## neptunyl(VI) fluoride, two-dimensional (2D) nanosheet, two monolayers in the same orientation, oxygen above oxygen
LDA+U results
largest spin moment on one atom: 1.132 μB